DFT results

| compound | case | theory | mean N–C distance (defect N to 2 C neighbours) [Å] |
|---|---|---|---|
| cubic diamond (carbon) | N–Si complex (N_C–Si_C), charge state 0, Cs symmetry | HSE06 at r²SCAN's lattice | 1.434 |